Computed values

Compound, Space group, System, Theory, Surface energy [J/m2]
(112) Ca5Ag2Sb surface, I4/mcm, -, r2SCAN+rVV10, 0.7
(001) BaZrOs3PtAl3 surface, Pmmn, -, r2SCAN meta-GGA, 0.2
(-111) Mg11Zn4TiS16 surface, P1, -, r2SCAN meta-GGA, 0.6
(021) BaNiO2 surface, Pnma, no spin, r2SCAN+rVV10, 1.3
(111) Ac2Te3O12 surface, C2/c, -, r2SCAN meta-GGA, 0.8
(013) BaNdFeO4 surface, Pnma, -, r2SCAN+U, 1.1
Co3Ge2, R-3m, (0001) surface, r2SCAN meta-GGA, 1.4
(001) Ni3B surface, Pnma, no spin, r2SCAN+rVV10, 2.9
Mg2Sn3Se6S2, P213, (100) surface, r2SCAN+rVV10, 0.3
ThSi, Cmcm, (111) surface, r2SCAN+rVV10, 1.4
(001) CsMgBi surface, P4/nmm, -, r2SCAN+rVV10, 0.2
(012) Ta3WSi2 surface, Fmm2, -, r2SCAN meta-GGA, 3.0